Simulation summary

Within DFT-r2SCAN, a Cu-for-Ni substitution in WCoNi2 (I4/mmm, No. 139) (1 out of 18) is found to have an average DOS within approximately ±0.4 eV of the Fermi level of 0.843 states/eV per atom.
Within DFT-r2SCAN, CaLa2AgAu5 (Amm2, No. 38) is found to have an average DOS within approximately ±0.4 eV of the Fermi level of 0.591 states/eV per atom and an enthalpy of mixing ΔH_mix from the P6/mmm end members CaLa2Ag6 and CaLa2Au6 of -15.37 meV atom⁻¹.
Within optB88-vdW, TaNi6Ga (P-6m2) is found to have an average DOS within approximately ±0.4 eV of the Fermi level of 0.603 states/eV per atom.
L10 TaIr was studied in vdW-DF-cx, where its average DOS within approximately ±0.4 eV of the Fermi level equals 0.747 states/eV per atom.
Within SOGGA, Ag4CuNiAl2Te8 (C2) is found to have an average DOS within approximately ±0.4 eV of the Fermi level of 0.583 states/eV per atom.
Within DFT-r2SCAN, a neutral Pd vacancy (12-fold site) in VPd5As (P4/mmm) (28-atom cell) is found to have an average DOS within approximately ±0.4 eV of the Fermi level of 0.551 states/eV per atom, a spin polarisation in the vicinity of the Fermi level of 50.21 % and a largest local magnetic moment (spin contribution) of 1.986 μ_B.
A neutral B interstitial in La2RhGe (Amm2, No. 38) (24 atoms per supercell) was studied in DFT-HSE06, where its average DOS within approximately ±0.4 eV of the Fermi level equals 0.537 states/eV per atom.
Within DFT-HSE06, a neutral N vacancy defect in SrLaRh2N2 (P-4m2, No. 115) (24 atoms per supercell) is found to have an average DOS within approximately ±0.4 eV of the Fermi level of 0.385 states/eV per atom.
Within AM05, HfV3Al2C2 (P3m1, No. 156) is found to have an average DOS within approximately ±0.4 eV of the Fermi level of 0.532 states/eV per atom.
A neutral Ga vacancy in TaPt9Ga2 (P4/mmm) (24-atom cell) was studied in DFT-HSE06, where its average DOS within approximately ±0.4 eV of the Fermi level equals 0.454 states/eV per atom.
A neutral Tl vacancy (6-fold site) in Tl5Te3 (I4/mcm) (32-atom cell) was studied in DFT-PBEsol, where its average DOS within approximately ±0.4 eV of the Fermi level equals 0.442 states/eV per atom.
Within DFT-r2SCAN, WRu4 (I4/m, No. 87) is found to have an average DOS within approximately ±0.4 eV of the Fermi level of 0.959 states/eV per atom.
Mg8LaZn4 (C2/m, No. 12) was studied in r2SCAN+SOC, where its average DOS within approximately ±0.4 eV of the Fermi level equals 0.335 states/eV per atom.
Within mBEEF, a neutral Se vacancy (next to 2 Hf and 1 Sn) in Hf2TaSn2Se10 (C2/m) (45-atom cell) (remark: doubtful: the cells may differ in a second way, such as a distortion that only some of them made, so their differences needn't come from the stated change) is found to have an average DOS within approximately ±0.4 eV of the Fermi level of 0.205 states/eV per atom.
Within HISS, a neutral O interstitial in Mg3Y3Rh2Zn (P31m) (27-atom cell) is found to have an average DOS within approximately ±0.4 eV of the Fermi level of 0.487 states/eV per atom.
Within DFT-PBEsol, a Mn-for-Sn substitution (site 1 of 2) in ordered Sn0.5Ge0.5 (P-4m2, No. 115) (1 out of 16) is found to have an average DOS within approximately ±0.4 eV of the Fermi level of 0.203 states/eV per atom, a spin polarisation in the vicinity of the Fermi level of 9.03 %, a M_tot per cell of 3.88 μ_B and a largest local magnetic moment (spin contribution) of 3.531 μ_B.